We ran HSE06 on r2SCAN geometries on an In atom (with a share of the trapped electrons; neighbours O at 2.13, 2.13 and 2.26 Å; nearest metal Zn at 2.71 Å; 2.75 Å from the defect) at interstitial H (charge -1; as a hydroxyl; nearest metals In at 2.5 Å, In at 2.6 Å, In at 2.8 Å, Zn at 2.8 Å and Ga at 3.0 Å) in amorphous phase of In-Ga-Zn-O with 1:1:2 cation stoichiometry (remark: such values missed their lab check, which had only other elements; a learned potential made the glass; metals trap two of the electrons, and in HSE06 such forms are almost never as stable as charge +1; includes a lasting rearrangement of the glass) and found that its QCC C_Q for In-115 is -438 MHz and its EFG tensor asymmetry is 0.53.

When fluorite-type NbH2 [Fm-3m] (r2SCAN structure) is calculated with r2SCAN + SOC + Boltzmann transport with a constant relaxation time (remark: the same calculation in r2SCAN missed its lab check on Hall coefficients for a constant mean free path), the ordinary R_H at 295 K (low-field limit, negative if electron-like) is -1.75 ×10⁻¹⁰ m³/C.

We ran optB88-vdW//rev-vdW-DF2 on the bond-breaking step that turns adsorbed CH3CH2CH3 into adsorbed CH3CH2CH2 plus hydrogen adatom on Al/Sc-terminated Al3Sc(111) (remark: the same calculation in rev-vdW-DF2 missed its lab check) and found that its reaction barrier measured from the adsorbed reactant is 1.38 eV and its transition-state level on the energy profile, with the gas-phase reactant as zero is 0.94 eV.

When interstitial B in HfZrO4 [Pc] (an ordered alloy, in the lowest form on its migration path) is calculated with HSE06 (remark: a rival form or path lies close; not checked against measurements), the P_min (q = +3, E_F at VBM), lowest principal value of the elastic dipole tensor P_ij (P > 0 for expansion) is 1.6 eV, the P_2 (principal elastic dipole components ordered P_1 ≤ P_2 ≤ P_3, positive = expansive), q = +3, E_F = E_VBM is 13.7 eV and the P_max(q = +3, E_F = E_VBM), largest eigenvalue of the elastic dipole tensor (positive = expansion) is 20.9 eV.

We ran harmonic transition-state theory on optB88-vdW//rev-vdW-DF2 on SiI2OH* → SiIOH* + I* on the Si-terminated tetragonal MoSi2(112) surface (remark: the same calculation in rev-vdW-DF2 missed its lab check on barriers) and found that its decadic logarithm of the forward rate coefficient in s⁻¹ at 200 °C is 11.2, its decadic logarithm of the forward rate coefficient in s⁻¹ at 300 °C is 11.4, its decadic logarithm of the forward rate coefficient in s⁻¹ at 400 °C is 11.5 and its log10 of the backward rate constant in site⁻¹ s⁻¹ at 300 °C and unit coverages is 8.5.

We ran LDA on an AbA BcB-stacked MoS2 bilayer at 0° twist (out-of-plane pressure of 4 GPa, stacking labeled bottom to top, anions in uppercase) (remark: not checked against measurements) and found that its vacuum-aligned VBM (upper-side vacuum) is -5.348 eV and its CBM energy referenced to the top-surface vacuum level is -4.515 eV.

We ran r2SCAN on RuAl (CsCl prototype), Σ3 (112)[1-10] symmetric tilt grain boundary, Sn on Al site (most stable site, solute coverage of 1 atom per 0.87 nm²) (remark: the host has moments that may be an artifact) and found that its shortest Sn–Ru interatomic distance involving the solute is 2.63 Å, its shortest Sn–Al interatomic distance involving the solute is 3.04 Å, its Bader partial charge of the Sn impurity atom is 0.58 e and its V_Voronoi of the Sn solute is 14.7 Å3.

When the reaction Ti(NH)I* + H* → Ti(NH)* + HI* on N/Ti-terminated TiN(100) is calculated with harmonic transition-state theory on r2SCAN+rVV10//rev-vdW-DF2 (remark: the same calculation in rev-vdW-DF2 missed its lab check on barriers; no saddle, and the path may rise further), the log10(k_f/s⁻¹) at 200 °C, per site at unit coverages is -18.2, the log10(k_f/s⁻¹) at 300 °C, per site at unit coverages is -12.4, the log10(k_f/s⁻¹) at 400 °C, per site at unit coverages is -8.4 and the log10 of the backward rate constant in site⁻¹ s⁻¹ at 300 °C and unit coverages is 13.1.

When the gas-phase protolysis Si(CH3)3(N(CH3)2) + HCl → SiCl(CH3)2(N(CH3)2) + CH4 is calculated with PBE0-D3(BJ)//ωB97X-D3(BJ) (remark: the same calculation in ωB97M-V missed its lab check on activation energies), the activation enthalpy ΔH‡ at 298 K for the singlet pathway from isolated reactants is 110.8 kJ mol⁻¹.

When the gas-phase reaction ReBr5 → ReBr4 + Br is calculated with ωB97M(2)//PBE0-D3(BJ) (remark: a ground state's spin is unsure), the bond dissociation enthalpy (BDE) at 298 K is 206.9 kJ mol⁻¹.

We ran r2SCAN+rVV10 on RuO4 adsorbed on α-cristobalite SiO2(101) with 4.9 Si-CH3 per nm² (coverage 0.61 per nm², intact) (remark: at best metastable, as a reacted form is lower in r2SCAN+rVV10) and found that its slab deformation energy is 0.03 eV, its E_def(adsorbate) is 0.00 eV, its adsorbate-surface interaction energy E_int at the adsorbed geometry is -0.37 eV, its change in nonlocal dispersion energy on adsorption is -0.24 eV, its change in zero-point energy upon adsorption is 0.02 eV and its highest harmonic vibrational frequency of the adsorbate is 984 cm-1.

When the reaction Al(PMe3)* + 3 F* → Al vacancy + AlF3(PMe3)(g) at a top Al atom (originally bonded to 5 F) on five-coordinate site of α-AlF3(01-12) (simulation cell with a 1.92 nm² cross-section parallel to the surface) is calculated with ωB97M-V//r2SCAN+rVV10 (remark: not checked against measurements), the etch product desorption energy is 6.00 eV.

When gaseous Nb(OH)5 is calculated with PBE0-D3(BJ), the dipole moment of the molecule, μ is 1.40 D, the orbital energy of the HOMO is -8.68 eV, the computed energy difference between the LUMO and the HOMO is 7.06 eV, the E_ZPVE is 175.0 kJ mol⁻¹, the S°(298 K) is 400 J/(mol K) and the harmonic vibrational frequency of the most intense IR band is 710 cm-1.

We ran ωB97M-V//ωB97X-D3(BJ) on gaseous SOF2 (name: thionyl fluoride) (remark: not checked against measurements) and found that its ionization energy without geometry relaxation is 12.54 eV, its adiabatic IE is 12.17 eV and its anion vertical electron detachment energy (VEDE) is 3.53 eV.

We ran HSE06 + transition-state theory with a kT/h prefactor on an O vacancy near the interface of orthorhombic Hf0.5Zr0.5O2(100) on amorphous SiO2 (5.0 Å into the amorphous SiO2 from interface 1, total charge 0, reaction: Si-Si + H2O → Si-OH + H-Si) (remark: one path at one site in one model; may include a change elsewhere in the stack; the products have a lower arrangement; not checked against measurements) and found that its common logarithm of the zero-point-corrected back-reaction rate in s⁻¹ at 125 °C is -17.6 and its common logarithm of the zero-point-corrected back-reaction rate in s⁻¹ at 400 °C is -4.9.

We ran scalar-relativistic LDA on an isolated pair of neutral Si and Cl atoms (lowest electronic state found, classical scattering by the repulsive part of the potential, by centre-of-mass energy) (remark: not checked against measurements) and found that its σ_m at 100 eV is 3.12 Å², its σ_m at 300 eV is 1.66 Å², its σ_m at 1000 eV is 0.740 Å² and its σ_m at 3000 eV is 0.308 Å².